Simulation summary

* Mn3SnAs in P-4m2: MACE-MPA-0 (machine-learned potential) (remark: doubtful: it relaxed to a cell whose proportions differ from the given one's by over 8%) elastic constant C11 69.95 GPa, elastic constant C12 60.74 GPa, elastic constant C13 43.39 GPa, elastic constant C33 53.07 GPa, elastic constant C44 -14.58 GPa, highest zone-centre vibration of the computed cell 273.1 cm⁻¹
* trigonal SrPbSeO₆ in P312: PBEsol bulk modulus 91 GPa
* rhombohedral AlFBrI in R3m, on the lattice of ScFBrI: BEEF-vdW lowest optical phonon at the zone centre (negative if imaginary) -212.1 cm⁻¹
* monoclinic HfSn₃O₈ in Pm: MACE-MPA-0 (machine-learned potential) volume 14.1 Å³/atom